Simulation summary

## Cu(111) (clean surface), surface Cu atom (bonded to H and 9 Cu, and to Al of the adsorbate; 0.1 Å above the adsorbate-free surface's top heavy atom) beside intact adsorbed AlHMe2, coverage 1.14 per nm²
PBEsol ΔSCF on r2SCAN+rVV10 geometries results
remark: its lab check passed, but had no case like this
core-level Cu 2p3/2 binding energy (from the Fermi level, calibrated to one measured line): 933.18 eV
core-level Cu 2p3/2 binding-energy shift (relative to the substrate's own line): 0.37 eV